compound; symmetry; system; method; result
Ba2BiCoO5; P-1; -; r²SCAN+U; mean atomic volume 17.0 Å³ per atom
Ag3ScSb2; P4mm, #99; -; r²SCAN+rVV10; mean atomic volume 21.7 Å³ per atom
InGd3O6; R-3, #148; -; HSE; calculated band gap 4.97 eV
Fe2Al5Ge3; Pmma; -; r²SCAN; net magnetization 0.00 μB/atom
Al2CoMn; I4/mmm, #139; (100) surface; r²SCAN; E_vac − E_F 4.78 eV
SrRuO5; P4/nmm; -; r²SCAN; mean atomic volume 15.5 Å³ per atom
Co3V5Y; Pmm2, #25; -; r²SCAN; "max. atomic moment 1.66 μB; magnetic polarization J 0.07 T; magnitude of the spin polarisation P at the Fermi energy 1 %; energy gain of the FM state over the most stable alternative spin configuration -10 meV per magnetic atom"
Ni4GeAs; Pnma, #62; -; r²SCAN; formation energy -0.23 eV/atom
PdAs2S4; P2_1/c, #14; -; r²SCAN+rVV10; formation energy -0.25 eV/atom
IrGa2O5; P2/m, #10; -; r²SCAN+rVV10; "density 7.73 g cm⁻³; energy relative to competing phases 68 meV/atom; atomisation energy per atom 5.13 eV/atom; N(E_F) 0.13 per eV per atom"
BiNi3N; P3, #143; -; r²SCAN+rVV10; formation energy 0.13 eV/atom
Sc2Ni2Te5; P4/mmm, #123; -; r²SCAN+rVV10; "max. atomic moment 0.90 μB; magnetic polarization J 0.00 T; magnitude of the spin polarisation P at the Fermi energy 0.00 %; energy gain of the FM state over the most stable alternative spin configuration -88 meV per magnetic atom"